{"compound": "Cu (copper)", "space_group": "No. 225", "system": "Mo_Cu + H_i defect complex, 108-site supercell, pair separation 3.22 Å, 3 common host neighbors, H coordinated by 6 Cu", "method": "DFT (r2SCAN)", "shortest H-Cu distance [Å]": 1.80}